{"compound": "hexagonal Ni4As3P2", "space_group": "P-6m2", "system": "(0001)-oriented surface", "method": "r²SCAN", "r2SCAN molecular adsorption energy of H2S [eV]": -0.13}
{"compound": "orthorhombic RhPd2As6", "space_group": "Pbca", "system": "(001)-oriented surface", "method": "r²SCAN", "r2SCAN molecular adsorption energy of H2S [eV]": -0.44}
{"compound": "tetragonal Mg2Pt3Bi", "space_group": "P4/nmm", "system": "(001)-oriented surface", "method": "r²SCAN", "r2SCAN molecular adsorption energy of H2S [eV]": -0.11}
{"compound": "monoclinic MnPd8Cu2", "space_group": "C2/m", "system": "(51-1)-oriented surface", "method": "r²SCAN", "r2SCAN molecular adsorption energy of H2S [eV]": -0.83}